Calculated properties

formula; system; method; remark; standard Gibbs energy change (ΔG°, 25 °C) [kJ mol⁻¹]
aqueous conversion of [Pb(C2H3O2)(H2O)3]⁺ (square pyramidal, singlet, ligand bound by 2 carboxyl O) to [Pb(C2H3O2)(H2O)5]⁺ (pentagonal pyramidal, singlet, ligand bound by 1 carboxyl O); "balanced by liquid water; ligand, in any protonation state: acetate"; ωB97M-V/SMD//B3LYP-D4 with 12 explicit outer waters and a learned potential's vibrations; "not checked against measurements; unsure by about 10 kJ/mol"; 18.0
the aqueous conversion of [Ce(C2H4NO2)2(H2O)5]⁺ (tricapped trigonal prismatic, doublet, ligand bound by 2 amine N and 2 carboxyl O) to [Ce(C2H4NO2)2(H2O)4]⁺ (square antiprismatic, doublet, ligand bound by 2 amine N and 2 carboxyl O); "balanced by liquid water; ligand, in any protonation state: glycinate"; LC-ωPBE-D3(BJ)/SMD//B3LYP-D4 with no outer waters; not checked against measurements; -13.2
aqueous conversion of [MoO2F2(OH)]⁻ (distorted trigonal bipyramidal, singlet) to [MoO2F2(OH)(H2O)]⁻ (octahedral, singlet); reaction balanced with liquid water; r2SCAN-D4/SMD//B3LYP-D4 with no outer waters; not checked against measurements; 1.7
aqueous conversion of [Fe(CH5N)(H2O)5]³⁺ (octahedral, sextet, ligand bound by 1 amine N) to [Fe(CH5N)(H2O)6]³⁺ (pentagonal bipyramidal, sextet, ligand bound by 1 amine N); "balanced by liquid water; ligand, in any protonation state: methylamine"; r2SCAN-D4/SMD//B3LYP-D4 with no outer waters; not checked against measurements; 31.4